Task: estimate the N12-SX result for ordered In0.8Ga0.2P0.6As0.4 [R3m] (+3% [11-20] uniaxial strain).
Answer: calculated band gap 0.67 eV

Q: What does r²SCAN give for Pb7Si [R3m]?
A: The calculated band gap is 0.00 eV.

Task: estimate the B1WC result for NiPtF6 [R-3] (biaxially strained by +1.5% in the (10-10) plane).
Answer: calculated band gap 3.64 eV

Q: What does HSE06+D3 give for MgPSe3 [R-3]?
A: The calculated band gap is 3.07 eV.

Task: estimate the HISS+SOC result for ordered AlAs0.5P0.25Sb0.25 [I-4].
Answer: calculated band gap 1.83 eV

Q: What does HSE give for Ti2InZn [P4/mmm]?
A: The calculated band gap is 0.00 eV.

As measured, unstrained Zr3N4 (cubic (c-Zr3N4), I-43d) has a band gap of 1.6 eV.
Q: What does HSE give for c-zirconium(IV) nitride (+2% equibiaxial strain in (001), other strain components zero)?
A: The calculated band gap is 1.56 eV.

Task: estimate the HSE result for RaAlInTe4 [I222] (-2.4% [100] uniaxial strain).
Answer: calculated band gap 1.79 eV

Q: What does LDA give for MgCd7S8 [P3m1]?
A: The calculated band gap is 1.31 eV.

Q: What does HISS give for HfZrTiN3 [P-6m2]?
A: The calculated band gap is 0.00 eV.

Task: estimate the HSE result for ordered Sr0.25Ba0.75S [Cmmm].
Answer: calculated band gap 3.04 eV

Task: estimate the GGA-PBEsol result for ordered Sc2Te1.75S1.25 [C2] (lattice parameters set to Sc8Se7S5 values).
Answer: calculated band gap 0.00 eV

Task: estimate the GGA-PBEsol result for Sr3Sc2Li2O5Se2 [I4/mmm].
Answer: calculated band gap 3.15 eV

As measured, unstrained Cu3SbS4 (famatinite, I-42m) has a band gap of 0.74 eV (298 K).
Q: What does GGA-PBEsol give for Cu3SbS4 [P-43m] (+2.4% [111] uniaxial strain)?
A: The calculated band gap is 0.00 eV.

As measured, AgAlS2 (chalcopyrite, I-42d) has a band gap of 3.13 eV.
Q: What does DD-RSH-CAM give for silver aluminum sulfide [P3m1]?
A: The calculated band gap is 3.00 eV.

Task: estimate the HSEsol result for ZrMo2C [Cmmm] (lattice parameters set to ZrTa2C values).
Answer: calculated band gap 0.00 eV